According to optB88-vdW, AlB2-type ZrB2 (remark: doubtful: it includes the strain energy of another functional's geometry) has a formation enthalpy of -1.1 eV per atom. As measured, it has a formation enthalpy of -308.78 kJ/mol. At the RPBE level, Cr3Fe3Ga2C2 (P-4m2) (remark: doubtful: it includes the strain energy of another functional's geometry) shows a formation enthalpy of 0.0 eV per atom.